When B2 ZnY (space group Pm-3m) (+1% biaxial strain in the (111) plane) is calculated with DFT-LDA, the density of states within about 0.2 eV of the Fermi level is 1.178 states/eV per atom, the mean Fermi velocity is 2.763 10⁵ m/s, the energy relative to the unstrained cell is 1.769 meV/atom and the mean in-plane stress, positive in tension is 1.405 GPa.

We ran MS2 on FeNi (space group R-3m) and found that its density of states within about 0.2 eV of the Fermi level is 0.849 states/eV per atom, its mean Fermi velocity is 3.789 10⁵ m/s, its spin polarisation near the Fermi level is -64.40 % and its largest spin moment on one atom is 2.637 μB. In the lab, Fe0.5Ni0.5 (alloy, Fm-3m) shows an ordered moment of 2.54 μB (single crystal, for Fe, 300 K, disordered, neutron scattering).

We ran rev-vdW-DF2 on Si3C2 (space group R3m) (on the lattice of Ge3C2) (remark: doubtful) and found that its density of states within about 0.2 eV of the Fermi level is 0.237 states/eV per atom.

When a nanosheet of AlPSe2Te2 (on the lattice of AlVSe2Te2) is calculated with DFT (PBEsol), the density of states within about 0.2 eV of the Fermi level is 0.497 states/eV per atom.

When corundum V2O3 (space group R-3c) (-2% biaxial strain in the (10-10) plane) is calculated with DFT (PBEsol) (remark: doubtful), the density of states within about 0.2 eV of the Fermi level is 0.358 states/eV per atom and the spin polarisation near the Fermi level is 33.76 %.

When WHfN2 (space group P-6m2) (+6.75% shear strain between [0001] and [11-20]) is calculated with DFT (r2SCAN), the density of states within about 0.2 eV of the Fermi level is 0.122 states/eV per atom, the energy relative to the unstrained cell is 29.77 meV/atom and the shear stress is 12.62 GPa.

We ran DFT (r2SCAN) on TiMoH (space group Cm) and found that its density of states within about 0.2 eV of the Fermi level is 0.683 states/eV per atom and its mean Fermi velocity is 3.789 10⁵ m/s.

We ran DFT (PBEsol) on Pt2PdCo3 (space group P3m1) (on the lattice of Co3PdNi2) (remark: doubtful) and found that its density of states within about 0.2 eV of the Fermi level is 0.861 states/eV per atom.

When CuCo (space group P-6m2) (+0.75% biaxial strain in the (10-10) plane) is calculated with LDA (VWN), the density of states within about 0.2 eV of the Fermi level is 1.139 states/eV per atom, the mean Fermi velocity is 2.890 10⁵ m/s, the spin polarisation near the Fermi level is -67.34 % and the largest spin moment on one atom is 1.527 μB.

When ordered Hf0.75Ti0.25N (space group Pm-3m) (+1.5% biaxial strain in the (001) plane) is calculated with optB88-vdW, the density of states within about 0.2 eV of the Fermi level is 0.404 states/eV per atom.

When InPt4La (space group F-43m) (-1% biaxial strain in the (001) plane) is calculated with PW91, the density of states within about 0.2 eV of the Fermi level is 0.455 states/eV per atom.

We ran DFT (PBEsol) on WC-type MoN (-2% uniaxial strain along [1-100]) and found that its density of states within about 0.2 eV of the Fermi level is 0.528 states/eV per atom, its mean Fermi velocity is 6.491 10⁵ m/s, its energy relative to the unstrained cell is 7.217 meV/atom and its uniaxial stress, positive in tension is -11.66 GPa.